formula, symmetry, system, functional, computed band gap Eg [eV]
CoPt₂Ni(110) surface, Pmm2, 6.5 Å thick, HSEsol, 0.00